alpha-AlLiO$_{2}$, (10-10) slab, 8.2 Å thick layer
functional: PBEsol+D3
workfunction: 6.02 eV

Ti (P6/mmm), neutral native Ti interstitial (Ti$_{i}$), relative to the pure elements, supercell of 36 atoms
functional: LDA
remark: doubtful: it includes the strain energy of another functional's geometry
formation energy: 3.37 eV

AgAl3 (P2/c), (010) surface, 11.5 Å film
functional: LDA
mean density of states in a window of roughly ±0.2 eV centred on E$_{F}$: 0.381 states/eV per atom

SnSiGe$_{2}$ (R3m), B on the Si site (BSi) (site 2 of 2), 1 in every 8 substituted
functional: r²SCAN
remark: doubtful: it includes the strain energy of another functional's geometry
energy of substitution: 1.26 eV